compound  case  method  remark  result
reaction H2* → 2 H* on Ru(0001) precovered with 1.9 dmbd per nm²  1.59 nm² cell, dmbd: 2,3-dimethylbutadiene  rev-vdW-DF2  not checked against measurements; an adsorbed state may be short-lived  reaction energy with each species adsorbed separately -0.78 eV
AlN(0001) with three NH2 and one NH3 per four surface Al atoms  reaction N-H* + HfCp(OMe)3 → N-Hf(C5H5)(OMe)2* + MeOH (HfCp(OMe)3 = (cyclopentadienyl)trimethoxohafnium), cell footprint 1.00 nm²  r²SCAN+rVV10  not checked against measurements; the polar slab has an unscreened field  energy change of reaction from isolated reactants to adsorbed products -0.31 eV; energy of the separated products relative to the separated reactants -0.18 eV; gaseous product desorption energy 0.13 eV